Calculated properties

Σ21[11-2](4-21) symmetrical tilt grain boundary in face-centered cubic aluminum | DFT (r2SCAN) (remark: not checked against measurements) | work of separation W_sep to relaxed, clean crystal surfaces 1.64 J/m^2 | bulk W_sep on the GB planes 2.25 J/m^2
Σ75 (7-51)[11-2] symmetric tilt grain boundary in fcc Au | DFT (r2SCAN) (remark: not checked against measurements; a lower structure may exist; may depend on the cell's size; the boundary is a wide layer) | work of separation W_sep to relaxed, clean crystal surfaces 1.84 J/m^2
Σ11 (332)[1-10] symmetric tilt grain boundary in rock-salt ZrN | DFT (r2SCAN) (remark: not checked against measurements; a lower structure may exist) | work of separation W_sep to relaxed, clean crystal surfaces 3.33 J/m^2
the Σ67 (337)[1-10] symmetric tilt grain boundary in rock-salt TiN | DFT (r2SCAN) (remark: not checked against measurements) | work of separation W_sep to relaxed, clean crystal surfaces 3.05 J/m^2 | bulk W_sep on the GB planes 5.74 J/m^2
(31-44) twin interface in TaN (WC type) | DFT (r2SCAN) (remark: not checked against measurements; a lower structure may exist) | work of separation W_sep to relaxed, clean crystal surfaces 3.32 J/m^2
Σ59 (7-13)[11-2] symmetric tilt grain boundary in rock-salt HfN | DFT (r2SCAN) (remark: not checked against measurements) | work of separation W_sep to relaxed, clean crystal surfaces 2.49 J/m^2 | bulk W_sep on the GB planes 4.47 J/m^2
symmetric [010] tilt grain boundary on the (302) plane in rutile SnO2 | DFT (r2SCAN) (remark: not checked against measurements; a lower structure may exist) | work of separation W_sep to relaxed, clean crystal surfaces 2.41 J/m^2
the Σ59 (553)[1-10] symmetric tilt grain boundary in rock-salt MgO | DFT (r2SCAN) (remark: not checked against measurements) | work of separation W_sep to relaxed, clean crystal surfaces 5.40 J/m^2 | bulk W_sep on the GB planes 7.80 J/m^2